First-principles data

ωB97M-V//ωB97X-D3(BJ) predicts that gaseous V(N(CH3)2)3(NH2NH) has a ground-state spin multiplicity of 2.
ωB97M-V//ωB97X-D3(BJ) gives gaseous MoH(EtCp)2 a ground-state spin multiplicity of 2.